Simulation summary

r²SCAN run on zinc indium gallium oxide (ZnInGaO4) [R3m], lithium incorporated on the gallium sublattice finished: unpaired electron count at charge +1 = 1, unpaired electron count at charge -1 = 1, unpaired electron count at charge -2 = 0.0
r²SCAN run on hafnium zirconium oxide (HfZrO4) [P-1], boron incorporated on the hafnium sublattice, atomically ordered alloy finished: unpaired electron count at charge +3 = 0.0, unpaired electron count at charge 0 = 1, unpaired electron count at charge -1 = 0.0
r²SCAN run on zinc-blende SiC, tantalum in an interstitial position (remark: the spin is unsure; a lower state may be missing) finished: unpaired electron count at charge +5 = 0.0, unpaired electron count at charge +4 = 1, unpaired electron count at charge +3 = 0.0, unpaired electron count at charge +2 = 1, unpaired electron count at charge 0 = 1, m_loc(Ta), q = +4, PAW-sphere projection = 0.16 Bohr magnetons
r²SCAN run on β-Si3N4 [P6_3/m], selenium incorporated on the nitrogen sublattice, 2c Wyckoff site, 3 Si neighbors, mean distance 1.73 Å finished: unpaired electron count at charge +2 = 1, unpaired electron count at charge +1 = 0.0, unpaired electron count at charge -1 = 0.0, m_loc(Se), q = +2, PAW-sphere projection = 0.37 Bohr magnetons
r²SCAN run on polar orthorhombic ZrO2, chlorine incorporated on the oxygen sublattice, 4a site, nearest neighbours 3 Zr + 1 O, d_avg = 2.23 Å finished: unpaired electron count at charge +1 = 0.0, unpaired electron count at charge 0 = 1, unpaired electron count at charge -1 = 0.0
r²SCAN run on monoclinic Ga2O3, platinum incorporated on the gallium sublattice, Wyckoff letter i, multiplicity 4, bonded to 6 O, mean bond length 2.00 Å (remark: the spin is unsure) finished: unpaired electron count at charge +2 = 1, unpaired electron count at charge +1 = 0.0, unpaired electron count at charge 0 = 1, m_loc(Pt), q = +2, PAW-sphere projection = 0.27 Bohr magnetons
r²SCAN+rVV10 run on h-BN [P6_3/mmc], zinc in an interstitial position (remark: the spin is unsure; a lower state may be missing) finished: unpaired electron count at charge +2 = 0.0, unpaired electron count at charge +1 = 1, unpaired electron count at charge 0 = 0.0, unpaired electron count at charge -1 = 1, m_loc(Zn), q = +1, PAW-sphere projection = 0.39 Bohr magnetons, m_loc(Zn), q = -1, PAW-sphere projection = 0.14 Bohr magnetons
r²SCAN+rVV10 run on zinc-blende InP [F-43m], interstitial Al (remark: the spin is unsure; a lower state may be missing) finished: unpaired electron count at charge +3 = 0.0, unpaired electron count at charge +2 = 1, unpaired electron count at charge +1 = 0.0, m_loc(Al), q = +2, PAW-sphere projection = 0.14 Bohr magnetons
r²SCAN run on hafnium oxide (HfO2) [Pca2_1], scandium incorporated on the hafnium sublattice finished: unpaired electron count at charge +1 = 0.0, unpaired electron count at charge 0 = 1, unpaired electron count at charge -1 = 0.0
r²SCAN+rVV10 run on 2H-MoS2 [P6_3/mmc], cerium incorporated on the molybdenum sublattice (remark: the spin is unsure) finished: unpaired electron count at charge -1 = 1, unpaired electron count at charge -2 = 0.0, m_loc(Ce), q = -1, PAW-sphere projection = 0.11 Bohr magnetons
r²SCAN run on rutile SnO2 [P42/mnm], La on Sn's site finished: unpaired electron count at charge 0 = 1, unpaired electron count at charge -1 = 0.0